DFT results

Compound & Symmetry & System & Functional & Remark & d$_{min}$(Sr–first shell) [Å] & Maximum distance from Sr to its first-shell neighbors [Å] \\
\hline
SrZn2N2 & P2/m & - & r2SCAN meta-GGA & - & 2.652 & 3.425 \\
BaSrHf2O6 & Pmm2 & +2% biaxial strain in the (100) plane & DFT (PBE) & doubtful & 2.777 & 3.180 \\
Sr$_3$Zr$_3$Co$_2$Ni$_2$ & Cm & - & DFT (PBEsol) & - & 2.913 & 3.253 \\